DFT results

Ti4GaAlC2 [P-6m2, No. 187] was studied in r²SCAN, where its average Bader charge of Ti equals 1.48 e, its average Bader charge of Ga equals -0.95 e, its average Bader charge of Al equals -0.83 e and its average Bader charge of C equals -2.07 e.